Computed values

- Ag3AsS4 (space group I-42m): optPBE-vdW (remark: doubtful) harmonic mean of the directional hole effective masses 0.919 m_e
- CuAgAl₂S₃Te (space group P1): PBEsol harmonic mean of the directional hole effective masses 0.448 m_e, G_VRH 25.31 GPa, polycrystalline Young's modulus (Hill) 67.81 GPa, highest Γ-point phonon frequency of the simulation cell 424.7 cm-1, Cu₂Al₂S₃Te–Ag₂Al₂S₃Te mixing energy (C2 endmembers as reference) 8.310 meV per atom, ν_VRH 0.340
- VNICl₃ (space group P1̄): rev-vdW-DF2 (remark: doubtful) harmonic mean of the directional hole effective masses 1.617 m_e
- SrH2S2 (space group P-3m1), sheet, 4 layers: rVV10 harmonic mean of the directional hole effective masses 0.756 m_e
- Sc₃Ag₃TeSe₅ (space group P31m): PBEsol harmonic mean of the directional hole effective masses 0.229 m_e, G_VRH 24.00 GPa, polycrystalline Young's modulus (Hill) 64.83 GPa, ScAgTe₂–ScAgSe₂ mixing energy (P3̄m1 endmembers as reference) 5.372 meV per atom, ν_VRH 0.350, aggregate compressional wave velocity V_P 4.067 km/s
- Na₃AgAl₂B₂S₈ (space group C2): PBEsol harmonic mean of the directional hole effective masses 1.145 m_e, 50th-percentile optical transition energy 6.216 eV
- Sn₂SeSO₁₀ (space group C2): PBEsol (remark: doubtful) harmonic mean of the directional hole effective masses 2.815 m_e
- Sr₃Lu₄O₉ (space group R32): r²SCAN harmonic mean of the directional hole effective masses 1.049 m_e
- HfZrTiS6 (space group Cm): rVV10 harmonic mean of the directional hole effective masses 0.647 m_e
- K₂TaNbO₆ (space group Imm2): PBEsol (remark: doubtful) harmonic mean of the directional hole effective masses 1.465 m_e
- hexagonal perovskite Ba₅Ta₄O₁₅: r²SCAN harmonic mean of the directional hole effective masses 1.531 m_e
- GaAlSTe2 (space group Cc): r²SCAN harmonic mean of the directional hole effective masses 0.506 m_e, G_VRH 18.48 GPa, polycrystalline Young's modulus (Hill) 45.04 GPa, ν_VRH 0.218, aggregate compressional wave velocity V_P 3.436 km/s, polycrystalline shear wave velocity 2.063 km/s
- Be₂CdSe₃ (space group Fdd2): r²SCAN harmonic mean of the directional hole effective masses 0.468 m_e
- BaCaZn₄O₆ (space group C2/m): r²SCAN (remark: doubtful) harmonic mean of the directional hole effective masses 1.073 m_e
- Mg4Ag2InGaS8 (space group Amm2): AM05 harmonic mean of the directional hole effective masses 0.963 m_e
- RbK2Br3 (space group P-3m1): LDA harmonic mean of the directional hole effective masses 1.058 m_e
- Mg2AlGa3S4Se4 (space group P1): PBEsol (remark: doubtful) harmonic mean of the directional hole effective masses 0.989 m_e
- ordered Mg₀.₅Cd₀.₅S (space group Cm): GLLB-SC harmonic mean of the directional hole effective masses 0.707 m_e
- Cd₃ZnHg₂O₆ (space group C2/m): r²SCAN (remark: doubtful) harmonic mean of the directional hole effective masses 1.107 m_e
- Cd5HgS3Te2Se (space group Cm): optPBE-vdW (remark: doubtful: the gap is so narrow that the bands may be inverted) harmonic mean of the directional hole effective masses 0.135 m_e
- YBiO₄ (space group I4₁/amd): PBEsol (remark: doubtful) harmonic mean of the directional hole effective masses 1.549 m_e
- LaBiTe (space group Pnma): MS1 harmonic mean of the directional hole effective masses 0.324 m_e
- FrCdP (space group P4/nmm): r2SCAN+SOC harmonic mean of the directional hole effective masses 0.221 m_e
- BeZnHg₃Te₅ (space group P1): PBEsol harmonic mean of the directional hole effective masses 0.085 m_e, BeZn₄Te₅–BeHg₄Te₅ mixing energy (I4̄ endmembers as reference) 3.008 meV per atom
- ordered MoS₀.₅Te₁.₅ (space group Pmn2₁), two-dimensional (2D) nanosheet, number of layers: 2: rev-vdW-DF2 harmonic mean of the directional hole effective masses 1.579 m_e
- ZrSHCl (space group R3m), two-dimensional (2D) nanosheet, 1 monolayer: LDA harmonic mean of the directional hole effective masses 0.640 m_e
- LuScH₂O₂Se₂ (space group Pm): PBEsol harmonic mean of the directional hole effective masses 0.658 m_e, LuHOSe–ScHOSe mixing energy (P21/m endmembers as reference) 5.928 meV per atom
- ordered W₀.₅Mo₀.₅S₂ (space group Pc), two-dimensional (2D) nanosheet, number of layers: 2: MS-PBEl harmonic mean of the directional hole effective masses 1.229 m_e
- AgZn₂TlS₄ (space group I4̄2m): PBEsol harmonic mean of the directional hole effective masses 0.169 m_e, G_VRH 22.22 GPa, polycrystalline Young's modulus (Hill) 60.07 GPa, stiffness matrix element C11 83.42 GPa, stiffness matrix element C12 58.24 GPa, stiffness matrix element C13 58.98 GPa
- BiSbSeTe₂ (space group R3̄m), two-dimensional (2D) nanosheet, 1 monolayer: r2SCAN+D3(BJ) harmonic mean of the directional hole effective masses 0.301 m_e
- ordered In₀.₇₅Ga₀.₂₅Sb (space group Amm2): HSE06 harmonic mean of the directional hole effective masses 0.068 m_e
- TeSe₂ (space group C2/m), two-dimensional (2D) nanosheet, 1 monolayer: LDA harmonic mean of the directional hole effective masses 0.504 m_e